{"formula": "KRb3Pd2H4", "sg": "Amm2", "xc": "HSE", "remark": "doubtful: it includes the strain energy of another functional's geometry", "mixing enthalpy with respect to I4/mmm Rb2PdH2 and I4/mmm K2PdH2 [meV per atom]": 3.360}